Simulation summary

triclinic C8H6O4S2W (space group P-1, #2), at 2 GPa | r²SCAN+D3(BJ) (remark: doubtful: the cell isn't fully relaxed) | electron effective mass: 3.16 m_e
orthorhombic C6H4FN3 (space group Fdd2, #43) | rVV10 (remark: doubtful) | electron effective mass: 4.75 m_e
monoclinic LiYBaTe3 (space group P21/m, #11) | AM05 | electron effective mass: 0.42 m_e
trigonal Nb2LiNaS4 (space group P-3m1, #164) | rVV10 | electron effective mass: 0.63 m_e
CSe2 (space group P42/mnm), at 3 GPa | optB86b-vdW | electron effective mass: 0.66 m_e
C4H4AlI3N2 (space group P-1) | HSE06+D3(BJ) (remark: doubtful) | electron effective mass: 4.63 m_e
hexagonal GeSnSeTe (space group P63mc, #186) | DFT (LDA) | electron effective mass: 0.30 m_e
cubic Cs3SO4Br (space group P-43m, #215) | PBEsol+D3 | electron effective mass: 0.46 m_e
rhombohedral SnGeO3 (space group R-3, #148), uniaxial [11-20] strain of +2%, laterally clamped | rev-vdW-DF2 (remark: doubtful) | electron effective mass: 0.89 m_e
monoclinic LuSbO4 (space group P2/c, #13) | DFT-PBEsol | electron effective mass: 0.36 m_e
monoclinic POF (space group P21, #4) | HSE06+D3 | electron effective mass: 1.30 m_e
monoclinic C6H4Br2O2Se (space group Pc, #7), at 0.5 GPa | DFT (LDA) (remark: doubtful) | electron effective mass: 1.07 m_e
trigonal Mg6SeS2Te3 (space group P31m, #157), under biaxial strain of +1% in the (0001) plane, other dimensions fixed | DFT-HSE06 | electron effective mass: 0.24 m_e
monoclinic C4H6N6S3 (space group C2/c, #15) | DFT (LDA) (remark: doubtful) | electron effective mass: 6.18 m_e
BaSnF6 (space group Fm-3m), +0.8% biaxial strain in the (111) plane | DFT-PBEsol | electron effective mass: 0.73 m_e
Ca2TeF2 (space group P-3m1), -0.5% biaxial strain in the (11-20) plane | vdW-DF2 | electron effective mass: 0.48 m_e
trigonal Zn2BePbSe4 (space group P3m1, #156) | GLLB-SC | electron effective mass: 1.10 m_e
rhombohedral ordered AlAs0.75Sb0.25 (space group R3m, #160), -2% strain applied along the [0001] axis | LAK (remark: doubtful) | electron effective mass: 0.35 m_e
wurtzite AlN, sheared by +1.5% between the [1-100] and [11-20] axes | DFT-PBEsol | electron effective mass: 0.30 m_e
trigonal AgRuF6 (space group P-31c, #163), at 10 GPa | DFT-PBEsol (remark: doubtful: the gap is so narrow that the bands may be inverted) | electron effective mass: 1.67 m_e
orthorhombic TiCl2 (space group Fmm2, #42), under biaxial strain of +1% in the (010) plane, other dimensions fixed | HSE06+D3 (remark: doubtful) | electron effective mass: 1.07 m_e
monoclinic Ca6LiNa2N3Se3 (space group C2/m, #12) | DFT-PBEsol | electron effective mass: 0.44 m_e
monoclinic AlBi2S4Cl (space group C2/m, #12) | vdW-DF3-opt1 (remark: doubtful: it relaxed to a cell whose proportions differ from the given one's by over 8%) | electron effective mass: 0.29 m_e
trigonal RhBaO6Br (space group P312, #149) | DFT (LDA) | electron effective mass: 2.18 m_e